Simulation summary

compound; system; theory; remark; log10 k_fwd (s⁻¹ per site, unit coverages) at 200 °C; log10 k_fwd (s⁻¹ per site, unit coverages) at 300 °C; log10 k_fwd (s⁻¹ per site, unit coverages) at 400 °C
the reaction RuOF4* + Al* → RuOF3* + AlF* on Ru(0001) precovered with 13.8 Al per nm²; 1.02 nm² cell; harmonic transition-state theory on optB88-vdW//rev-vdW-DF2; "the same calculation in rev-vdW-DF2 missed its lab check on clean surfaces' barriers; an adsorbed state may be short-lived; it may split as it lands; the surface itself rearranges; the barrier may be too high, as the path starts above the reactants' lowest state; the barrier may be too low, as DFT didn't follow the whole path; may be too fast, as any rise to the separated fragments isn't counted"; 0.7; 3.0; 4.5